Simulation summary

With r2SCAN, we obtain for the europium ruthenium osmium phosphide EuRuOsP<sub>2</sub> (I-4m2) a V/N of 18 Å^3/atom.

Calculations on Tl2WF6 (P21/c) with r²SCAN+U shifted to the HSE06 gap yield a theoretical onset energy in excess of the band gap E<sub>g</sub> of 1.13 eV, an absorption threshold for vertical transitions at α = 10 μm⁻¹ of 5.46 eV, a direct-transition absorption coefficient α(589 nm) of 0.00 per μm and a photovoltaic efficiency limit of a 0.5 μm film from direct optical transitions of 2.3 %.

Calculations on the barium aluminum phosphide Ba<sub>3</sub>Al<sub>3</sub>P<sub>5</sub> (R-3c) with r²SCAN+rVV10 yield a CBM effective mass of 2.10 m0.

Calculations on the barium palladium platinum chloride Ba<sub>4</sub>PdPtCl<sub>2</sub> (P2/m) with r²SCAN+rVV10 yield an interband part of Im ε(ω) at a photon energy of 0.5 eV of 0.13, an interband part of Im ε(ω) at a photon energy of 0.75 eV of 4.6, an interband part of Im ε(ω) at a photon energy of 1 eV of 7.7, an interband part of Im ε(ω) at a photon energy of 1.25 eV of 3.5, an interband part of Im ε(ω) at a photon energy of 1.5 eV of 1.6 and an interband part of Im ε(ω) at a photon energy of 2 eV of 4.0.